Computed values

4H-SiC, substitutional vanadium on the Si site, on the quasi-cubic site of Si, net spin 1 μB at charge 0 and 2 μB at charge -1 by r2SCAN → mass-weighted displacement ΔQ between charge states 0 and -1 0.57 amu^½ Å, max. atomic displacement, 0/-1 0.06 angstrom
Si-I, S-H pair (S_Si–H_i), net spin 0 μB at charge +1 and 1 μB at charge 0 by HSE06 (remark: depends on the cell's size) → mass-weighted displacement ΔQ between charge states +1 and 0 0.54 amu^½ Å, max. atomic displacement, +1/0 0.03 angstrom
monoclinic ZrO2 in #14, vacant Zr site (Vac_Zr), net spin 0 μB at charge 0 and 1 μB at charge -1 by HSE06 → mass-weighted displacement ΔQ between charge states 0 and -1 5.10 amu^½ Å, max. atomic displacement, 0/-1 0.81 angstrom
interstitial H near the interface of orthorhombic Hf0.5Zr0.5O2(100) on amorphous SiO2, 4.1 Å into the orthorhombic Hf0.5Zr0.5O2 from interface 2, bonded to 1 O at charge +1, bonded to 1 Hf + 2 Zr at charge -1 by HSE06 (remark: one site in one model; its depth differs with its charge; this method missed its lab check; includes rebonding) → mass-weighted displacement ΔQ between charge states +1 and -1 11.6 amu^½ Å
m-HfO2, substitutional La on the Hf site (La_Hf), net spin 1 μB at charge 0 and 0 μB at charge -1 by HISS → mass-weighted displacement ΔQ between charge states 0 and -1 3.62 amu^½ Å, max. atomic displacement, 0/-1 0.26 angstrom
low quartz (SiO2), substitutional P on the Si site (P_Si), net spin 1 μB at charge 0 and 0 μB at charge -1, in a metastable form at charge 0 by DD-r²SCAN (remark: one charge is never the lowest (negative U)) → mass-weighted displacement ΔQ between charge states 0 and -1 8.42 amu^½ Å, max. atomic displacement, 0/-1 1.32 angstrom
monoclinic InGaZnO4 in #10, substitutional Pt on the Ga site (Pt_Ga), with its cations ordered, net spin 1 μB at charge +2 and 0 μB at charge +1 by HSE06 → mass-weighted displacement ΔQ between charge states +2 and +1 2.91 amu^½ Å, max. atomic displacement, +2/+1 0.13 angstrom
hexagonal GaN, F at an interstitial site (F_i), net spin 1 μB at charge 0 and 0 μB at charge -1 by r2SCAN (remark: one charge is never the lowest (negative U)) → mass-weighted displacement ΔQ between charge states 0 and -1 5.56 amu^½ Å, max. atomic displacement, 0/-1 0.53 angstrom
vacant O site near the junction of Al2O3 with the (001) surface of Si, 5.4 Å into the amorphous Al2O3 from interface 1, the upper (001) face of Si against Al2O3, at a site bonded to 4 Al by HSE06 (remark: one site in one model; one charge is only metastable; not converged with the cell's size; a lower structure may be missing; this method missed its lab check; includes rebonding) → mass-weighted displacement ΔQ between charge states +2 and 0 13.2 amu^½ Å
diamond-cubic Ge, C–vacancy pair (C_Ge–Vac_Ge), net spin 1 μB at charge -1 and 2 μB at charge -2 by DD-r²SCAN (remark: the spin is unsure; depends on the cell's size) → mass-weighted displacement ΔQ between charge states -1 and -2 2.09 amu^½ Å, max. atomic displacement, -1/-2 0.10 angstrom
O vacancy near the interface of monoclinic HfO2(001) on amorphous SiO2, 3.5 Å into the amorphous SiO2 from interface 2, at a site bonded to 2 Si by HSE06 (remark: one site in one model; a metastable level; includes a wider rearrangement of the stack; this method missed its lab check; includes rebonding) → mass-weighted displacement ΔQ between charge states +2 and +1 19.2 amu^½ Å
wurtzite AlN in P63mc, N on Al's site, net spin 0 μB at charge 0 and 1 μB at charge -1, in a metastable form at charge -1 by HISS → mass-weighted displacement ΔQ between charge states 0 and -1 3.75 amu^½ Å, max. atomic displacement, 0/-1 0.61 angstrom